DFT results

formula; system; functional; remark; 0 K thermochemical limit for the reaction [eV]
the gas-phase dissociative electron attachment e⁻ + SiBr3I → SiBr3⁻ + I; -; ωB97M-V//ωB97X-D3(BJ); not checked against measurements; -0.27
CH₃OCHF⁺ formation from gas-phase CHF₂OCH₃ (e⁻ + CHF₂OCH₃ → CH₃OCHF⁺ + F + 2e⁻); parent molecule: difluoromethyl methyl ether; ωB97M-V//ωB97X-D3(BJ); -; 12.10
electron-impact cracking of HfCl₃(OCH₂CF₃) gas to HfCl₃⁺ + OCH₂CF₃ + 2e⁻; -; ωB97M-V//ωB97X-D3(BJ); not checked against measurements; 13.15
SiBr₃⁺ formation from gas-phase SiClBr₃ (e⁻ + SiClBr₃ → SiBr₃⁺ + Cl + 2e⁻); -; r2SCAN-D4//ωB97X-D3(BJ); not checked against measurements; 12.06
H⁺ fragment ion production via e⁻ + HSCH₂CH₂SH → HSCH₂CH₂S + H⁺ + 2e⁻ in the gas phase; parent molecule: 1,2-ethanedithiol; r2SCAN-D4//ωB97X-D3(BJ); not checked against measurements; 17.17
gas-phase dissociative electron attachment e⁻ + AlMe3(NMe3) → AlMe2(NMe3)⁻ + CH3; -; r2SCAN-D4//ωB97X-D3(BJ); not checked against measurements; 3.40
the gas-phase ion-pair formation e⁻ + MoHF → MoH⁺ + F⁻ + e⁻; -; B2GP-PLYP-D3(BJ)//ωB97X-D3(BJ); not checked against measurements; 9.25
process e⁻ + Fe(OH)₂ → Fe(OH) + OH⁻ (dissociative attachment, gas phase); -; r2SCAN-D4//ωB97X-D3(BJ); "not checked against measurements; a ground state's spin is unsure"; 2.91
gas-phase dissociative electron attachment e⁻ + AlH(NEtMe) → AlH⁻ + NEtMe; -; CCSD(T)//ωB97X-D3(BJ); not checked against measurements; 2.26
H⁻ production by DEA to gas-phase SiH₄ with SiH₃ as the neutral fragment; -; B2GP-PLYP-D3(BJ)//ωB97X-D3(BJ); not checked against measurements; 3.31
the gas-phase dissociative electron attachment e⁻ + RuI → Ru + I⁻; -; r2SCAN-D4//ωB97X-D3(BJ); "not checked against measurements; an atom's spin-orbit lowering may be too small"; -0.35
gas-phase ion-pair formation e⁻ + BH2(NMe2) → BH(NMe2)⁺ + H⁻ + e⁻; -; PBE0-D3(BJ)//ωB97X-D3(BJ); not checked against measurements; 10.25